monoclinic TaVMoO8 in Cm, No. 8 by DFT-r2SCAN → volume 13.4 Å³/atom
cubic SrHfO3 by LAK → theoretical band gap 4.59 eV; vs experimental value: band gap 6.1 eV (cubic perovskite)
Sn2SSe in P4/mmm, on the lattice of Pb2SSe by DFT (LDA) → bulk modulus 45 GPa
VSnSe4 in P-3m1, -2% uniaxial strain along [11-20] by PBE+D3(BJ) → density of states within about 0.4 eV of the Fermi level 0.475 states/eV per atom, spin polarisation near the Fermi level 66.63 %, largest spin moment on one atom 1.308 μB, energy relative to the unstrained cell 2.401 meV/atom, uniaxial stress, positive in tension -1.815 GPa